DFT results

HISS gives vanadium at the gallium position in β-gallia (at the Ga site with 6 O neighbors (average distance 2.00 Å), spin moment 1 μB in the +1 charge state and 2 μB in the 0 charge state) (remark: such values missed their lab check) an E(q = +1, Req of q = 0) − E(q = +1, Req of q = +1) of 1.10 eV, a Huang-Rhys parameter for charge state +1, from the relaxed geometry of charge state 0 of 18, an effective phonon frequency ħΩ for charge state +1 in the +1/0 configuration coordinate diagram of 58 meV, an E(q = 0, Req of q = +1) − E(q = 0, Req of q = 0) of 1.13 eV, a Huang-Rhys parameter for charge state 0, from the relaxed geometry of charge state +1 of 19 and an effective phonon frequency ħΩ for charge state 0 in the +1/0 configuration coordinate diagram of 56 meV.
DD-r²SCAN predicts that the point defect Ta_i in hexagonal gallium(III) nitride (net spin moment: 0 μB for charge +5, 1 μB for charge +4) (remark: the same atoms are lower as another defect; an unsure charge correction; such values missed their lab check) has an E(q = +5, Req of q = +4) − E(q = +5, Req of q = +5) of 0.74 eV, a Huang-Rhys parameter for charge state +5, from the relaxed geometry of charge state +4 of 24, an effective phonon frequency ħΩ for charge state +5 in the +5/+4 configuration coordinate diagram of 27 meV, an E(q = +4, Req of q = +5) − E(q = +4, Req of q = +4) of 0.81 eV, a Huang-Rhys parameter for charge state +4, from the relaxed geometry of charge state +5 of 26 and an effective phonon frequency ħΩ for charge state +4 in the +5/+4 configuration coordinate diagram of 27 meV.
HISS gives interstitial W in monoclinic HfO2 (space group P21/c) (net spin 0 μB at charge 0 and 1 μB at charge -1) (remark: the spin is unsure; a lower electronic state was found; from an extrapolated curve; such values missed their lab check) an E(q = -1, Req of q = 0) − E(q = -1, Req of q = -1) of 1.69 eV and a Huang-Rhys parameter for charge state -1, from the relaxed geometry of charge state 0 of 64.
DD-r²SCAN gives P_Si-V_Si in alpha-quartz silicon dioxide (spin-polarized, total moment 1 μB at charge state -2 and 0 μB at charge state -3, not the lowest-energy structure but a metastable one at charge state -3) (remark: one charge is never the lowest (negative U); an unsure charge correction; such values missed their lab check) an E(q = -2, Req of q = -3) − E(q = -2, Req of q = -2) of 1.69 eV and an E(q = -3, Req of q = -2) − E(q = -3, Req of q = -3) of 1.82 eV.
r2SCAN meta-GGA predicts that the point defect C_Al in wurtzite aluminum nitride (spin-polarized, total moment 0 μB at charge state -1 and 1 μB at charge state -2, not the lowest-energy structure but a metastable one at charge state -1) (remark: it has rearranged away from the named sites; one charge is never the lowest (negative U); from an extrapolated curve; such values missed their lab check) has an E(q = -2, Req of q = -1) − E(q = -2, Req of q = -2) of 2.32 eV.
HSE06 hybrid DFT gives a vacancy of S in zinc-blende ZnS (space group F-43m) (net spin 0 μB at charge 0 and 1 μB at charge -1) (remark: from an extrapolated curve; such values missed their lab check) an E(q = -1, Req of q = 0) − E(q = -1, Req of q = -1) of 0.76 eV and a Huang-Rhys parameter for charge state -1, from the relaxed geometry of charge state 0 of 46.
HISS gives Te_As-V_Ga in zinc blende gallium(III) arsenide (space group F-43m, cubic) (net spin moment: 2 μB for charge 0, 1 μB for charge -1) (remark: such values missed their lab check) an E(q = 0, Req of q = -1) − E(q = 0, Req of q = 0) of 0.16 eV, a Huang-Rhys parameter for charge state 0, from the relaxed geometry of charge state -1 of 22, an effective phonon frequency ħΩ for charge state 0 in the 0/-1 configuration coordinate diagram of 7 meV, an E(q = -1, Req of q = 0) − E(q = -1, Req of q = -1) of 0.28 eV, a Huang-Rhys parameter for charge state -1, from the relaxed geometry of charge state 0 of 20 and an effective phonon frequency ħΩ for charge state -1 in the 0/-1 configuration coordinate diagram of 14 meV.
HISS gives the point defect Cd_C in diamond (carbon) (net spin moment: 2 μB for charge 0, 1 μB for charge -1) (remark: such values missed their lab check) an E(q = 0, Req of q = -1) − E(q = 0, Req of q = 0) of 0.14 eV, a Huang-Rhys parameter for charge state 0, from the relaxed geometry of charge state -1 of 2.6, an effective phonon frequency ħΩ for charge state 0 in the 0/-1 configuration coordinate diagram of 52 meV, an E(q = -1, Req of q = 0) − E(q = -1, Req of q = -1) of 0.14 eV, a Huang-Rhys parameter for charge state -1, from the relaxed geometry of charge state 0 of 2.6 and an effective phonon frequency ħΩ for charge state -1 in the 0/-1 configuration coordinate diagram of 55 meV.